Calculated properties

According to PBEsol on HSE06 geometries, Cl on C's site next to vanadium (V, which isn't a vacancy) on Si's site in 4H-SiC [P63mc] (4H polytype, charge +2, spin 1, on the quasi-cubic site of C and the quasi-cubic site of Si, about C3v symmetry, nucleus: C with 3 Si at 1.84 to 1.85 Å and 1 V at 1.98 Å, 1.98 Å from the atom with the most spin, mean of 3 alike) has an isotropic ¹³C hyperfine coupling a of -8.59 MHz, an axial ¹³C hyperfine coupling b (A∥ = a + 2b) of 1.85 MHz and a net spin on the atom (in its Voronoi cell) of 0.021 electrons.
At the r2SCAN on HSE06 geometries level, Co on C's site in C [Fd-3m] (charge -2, spin 3/2, about Td symmetry, nucleus: C with 4 C at 1.54 to 1.56 Å, 2.95 Å from the atom with the most spin, mean of 12 alike) (remark: in a test radical the isotropic part was over 25% off the all-electron value) shows an isotropic ¹³C hyperfine coupling a of 2.91 MHz and an axial ¹³C hyperfine coupling b (A∥ = a + 2b) of 0.47 MHz.